We ran r2SCAN+U on La2TiO5 (P21/m) and found that its ρ_calc is 5.36 g/cm³. In experiments on La2TiO5 (Pnma), the density is 5500 kg/m³.

When zinc aluminum selenide (ZnAl2Se4) (I4122) is calculated with DD-r2SCANH with spin-orbit coupling, the DD-r²SCANH E_g(min. direct) − E_g(fundamental) is 0.18 eV.

We ran r2SCAN on CuThAsSe (Pnma) and found that its ρ_calc is 8.14 g/cm³, its formation energy with respect to competing phases is 86 meV atom⁻¹ and its crystal binding energy relative to isolated atoms is 4.96 eV/atom.

We ran r2SCAN on Ga4Si (P2/c) and found that its net spin moment is 0.00 μB/atom.

We ran AFQMC on cohesion (against r2SCAN) on MoBeSiO6 (P1) and found that its AFQMC correction to the cohesive energy is -0.05 eV/atom.

We ran r2SCAN on BaMgSn2Se6 (Pnma) (no spin) and found that its E_form is -1.01 eV/atom.

We ran a test of r2SCAN+U's magnetic order (no splitting calculated) on Cu3CaO4 (Pm-3n) (remark: not an altermagnet) and found that its mean altermagnetic spin-splitting energy calculated with the HSE06 hybrid functional is 0.000 eV.

When AgMgCdInTe4 (I-4) is calculated with r2SCAN+rVV10, the mean atomic volume is 33.7 Å3/atom.

We ran r2SCAN+U on TiGaSc2O6 (P1) and found that its ρ_calc is 4.54 g/cm³ and its formation energy with respect to competing phases is 82 meV atom⁻¹.

We ran r2SCAN+U on Tc2CrO2F7 (100) (C2/c) (remark: may be polar) and found that its surface formation energy is 1.00 J m-2.

When HgCd3S4 (Pm-3m) is calculated with r2SCAN+rVV10, the theoretical VBM–CBM gap is 0.00 eV.

We ran r2SCAN on CoSrSb2S5 (P21/c) and found that its ρ_calc is 3.92 g/cm³, its formation energy with respect to competing phases is 54 meV atom⁻¹ and its crystal binding energy relative to isolated atoms is 3.74 eV/atom.

We ran r2SCAN+U+rVV10 on MnInO5As (P-1) and found that its theoretical min. direct gap is 0.90 eV.

When the (107) surface of HfTe (I41md) is calculated with r2SCAN, the surface formation energy is 1.17 J m-2.

When ZnFeAl2Te6 (P2) is calculated with r2SCAN+rVV10, the net spin moment is 0.01 μB/atom.

When TiAlS3 (C2/m) is calculated with r2SCAN+rVV10, the ρ_calc is 3.11 g/cm³, the formation energy with respect to competing phases is 54 meV atom⁻¹ and the crystal binding energy relative to isolated atoms is 4.99 eV/atom.

We ran r2SCAN on NiPa2C2 (I4/mmm) and found that its B_0 is 170 GPa.

When Al3TiO5N (P1) is calculated with HSE06, the theoretical min. direct gap is 4.68 eV.

When IrCrO5 (001) (C2) is calculated with r2SCAN, the surface formation energy is 0.98 J m-2.

When HfCaGe2 (P21/m) is calculated with r2SCAN, the ρ_calc is 7.25 g/cm³, the formation energy with respect to competing phases is 98 meV atom⁻¹, the crystal binding energy relative to isolated atoms is 4.68 eV/atom and the total density of states (TDOS) at E_F is 0.46 per eV per atom.

We ran r2SCAN+rVV10 on Ni2Sb2Se5 (Cmc21) and found that its mean atomic volume is 21.6 Å3/atom.

We ran r2SCAN on NbTi3Ge2 (P-62m) and found that its net spin moment is 0.00 μB/atom.

When HfMnN2 (P3m1) is calculated with r2SCAN, the E_form is -1.33 eV/atom.

We ran r2SCAN+rVV10 on CoTa2S6 (P21/m) and found that its maximum local moment m_max is 0.31 μ_B, its magnetization is 0.00 T and its energetic preference for ferromagnetism over the lowest-lying alternative ordering is -32 meV per magnetic atom.

We ran r2SCAN on AgInO5As (P-1) and found that its ρ_calc is 5.90 g/cm³, its formation energy with respect to competing phases is 56 meV atom⁻¹ and its crystal binding energy relative to isolated atoms is 3.99 eV/atom.

We ran G0W0 with spin-orbit coupling on SnCdLi2Te4 (Pmn21) and found that its theoretical VBM–CBM gap is 1.95 eV.

When Mn2Be2Zn2Ba2As2Te5 (I-4m2) is calculated with r2SCAN+rVV10, the shear modulus of elasticity is 29 GPa and the Young's modulus of elasticity is 73 GPa.

We ran r2SCAN+rVV10 on LiZn2ScS4 (P-3m1) and found that its mean atomic volume is 18.7 Å3/atom.

We ran r2SCAN on NbIn2O3 (Cmcm) and found that its net spin moment is 0.00 μB/atom.

We ran the RPA on formation and cohesion (on r2SCAN's orbitals) on BeB2O4 (I4cm) and found that its RPA formation energy is -2.69 eV/atom and its RPA cohesive energy is 6.14 eV/atom.

When Co3Cu2O4 (P1) is calculated with r2SCAN+U, the E_form is -0.95 eV/atom.

When Ba2CaIrO6 (Fm-3m) is calculated with r2SCAN+rVV10, the net spin moment is 0.00 μB/atom.